Relaxed structures from a DFT study of the gas-phase ligand exchange WO(CH3)3F + Al(CH3)3 → WO(CH3)4 + Al(CH3)2F

They can include metastable forms and fragments. Learned potentials proposed many of the starting structures.

The products' complex (1 Al, 6 C, 1 F, 18 H, 1 O and 1 W atoms, singlet), relaxed in ωB97X-D3(BJ):
28
pbc="F F F"
W -0.751 0.094 -0.35
C -0.554 -1.381 -1.875
H -0.45 -2.354 -1.371
H -1.378 -1.413 -2.601
H 0.39 -1.191 -2.412
C -1.285 1.173 -2.135
H -1.296 2.255 -1.945
H -0.534 0.969 -2.913
H -2.273 0.877 -2.518
C -2.383 1.362 0.252
H -2.182 2.408 -0.019
H -3.334 1.059 -0.21
H -2.493 1.306 1.346
F 0.781 -1.34 0.468
O 0.61 1.083 0.196
Al 1.941 -0.031 0.893
C 2.042 0.167 2.829
H 1.044 0.14 3.3
H 2.511 1.125 3.115
H 2.643 -0.634 3.293
C 3.474 -0.083 -0.309
H 3.171 -0.232 -1.36
H 4.17 -0.901 -0.053
H 4.055 0.855 -0.268
C -1.861 -1.155 0.971
H -2.95 -1.142 0.821
H -1.637 -0.84 2.004
H -1.47 -2.177 0.852

An intermediate (1 Al, 6 C, 1 F, 18 H, 1 O and 1 W atoms, singlet), relaxed in ωB97X-D3(BJ):
28
pbc="F F F"
W 0.778 -0.138 -1.426
C -0.231 0.757 -3.048
H 0.311 0.696 -4.002
H -1.221 0.278 -3.149
H -0.421 1.815 -2.793
C 1.776 1.449 -0.417
H 2 2.118 -1.272
H 1.148 1.984 0.307
H 2.727 1.175 0.057
C -0.064 -2.08 -1.208
H -0.975 -2.095 -0.597
H -0.323 -2.3 -2.263
H 0.628 -2.856 -0.859
F -1.097 0.612 -0.494
O 2.163 -0.687 -2.198
Al -0.793 0.175 1.217
C -2.124 -1.124 1.829
H -1.881 -1.464 2.852
H -2.231 -2.027 1.207
H -3.121 -0.651 1.887
C 1.047 -0.831 0.993
H 0.646 -1.769 1.414
H 1.948 -1.161 0.448
H 1.473 -0.218 1.808
C -0.565 1.824 2.259
H -1.281 1.849 3.099
H -0.76 2.726 1.652
H 0.441 1.944 2.695

An intermediate (1 Al, 6 C, 1 F, 18 H, 1 O and 1 W atoms, singlet), relaxed in ωB97X-V:
28
pbc="F F F"
W 0.781 -0.147 -1.405
C -0.236 0.752 -3.027
H 0.303 0.699 -3.984
H -1.225 0.269 -3.13
H -0.434 1.809 -2.77
C 1.792 1.45 -0.418
H 2.004 2.103 -1.289
H 1.174 2 0.306
H 2.753 1.187 0.047
C -0.058 -2.095 -1.205
H -0.975 -2.125 -0.599
H -0.311 -2.297 -2.266
H 0.633 -2.881 -0.867
F -1.086 0.601 -0.493
O 2.164 -0.697 -2.186
Al -0.81 0.182 1.225
C -2.133 -1.125 1.84
H -1.889 -1.465 2.864
H -2.237 -2.03 1.218
H -3.133 -0.657 1.9
C 1.046 -0.816 0.955
H 0.651 -1.754 1.388
H 1.947 -1.155 0.41
H 1.483 -0.2 1.765
C -0.577 1.835 2.263
H -1.315 1.883 3.085
H -0.735 2.738 1.646
H 0.42 1.936 2.728

The reactants' complex (1 Al, 6 C, 1 F, 18 H, 1 O and 1 W atoms, singlet), relaxed in ωB97X-D3(BJ):
28
pbc="F F F"
W -1.017 -1.821 -0.089
C 0.188 -2.176 1.57
H 1.229 -2.25 1.212
H 0.118 -1.264 2.19
H -0.091 -3.064 2.15
C -2.415 -0.284 0.019
H -2.343 0.276 -0.93
H -3.441 -0.624 0.198
H -2.08 0.396 0.822
C -0.354 -2.435 -1.969
H -0.541 -1.597 -2.663
H 0.74 -2.563 -1.893
H -0.826 -3.355 -2.335
F 0.308 -0.293 -0.427
O -2.092 -3.092 0.169
Al 0.858 1.487 0.045
C 2.739 1.451 -0.538
H 2.839 1.296 -1.627
H 3.252 2.402 -0.307
H 3.318 0.653 -0.039
C -0.41 2.555 -1.032
H -1.416 2.643 -0.584
H -0.538 2.147 -2.052
H -0.035 3.586 -1.16
C 0.543 1.463 2.004
H -0.479 1.175 2.312
H 1.249 0.809 2.546
H 0.697 2.48 2.408
